Q: What does HSE06 give for Ir substituting for Hf (Ir$_{Hf}$) in baddeleyite-type hafnium(IV) oxide (charge -2, spin 1/2, about C1 symmetry, nucleus: Hf with 7 O at 2.04 to 2.30 Å, 3.59 Å from the atom with the most spin) (remark: this charge is never the stable one)?
A: The net spin on the atom (in its Voronoi cell) is 0.007 electrons, the net p spin on the atom (in its PAW sphere) is 0.001 electrons and the net d spin on the atom (in its PAW sphere) is 0.007 electrons.

Q: What does HSE06 give for Cu substituting for Si (Cu$_{Si}$) in β-carborundum (3C polytype, charge +1, spin 1, about C3v symmetry, nucleus: Cu with 4 C at 2.00 to 2.03 Å, part of the defect and with the most spin)?
A: The net spin on the atom (in its Voronoi cell) is 0.397 electrons, the net s spin on the atom (in its PAW sphere) is -0.008 electrons, the net p spin on the atom (in its PAW sphere) is 0.073 electrons and the net d spin on the atom (in its PAW sphere) is 0.250 electrons.

Q: What does HSE06 give for Cl on O's site next to interstitial H in monoclinic ZrO2 (P21/c) (charge -1, spin 1/2, on the O site with 3 Zr at a mean 2.09 Å, about C1 symmetry, nucleus: Zr with 6 O at 2.04 to 2.38 Å, 1 H at 2.11 Å and 1 Cl at 2.73 Å, 3.56 Å from the atom with the most spin)?
A: The net spin on the atom (in its Voronoi cell) is 0.020 electrons, the net s spin on the atom (in its PAW sphere) is 0.002 electrons and the net d spin on the atom (in its PAW sphere) is 0.015 electrons.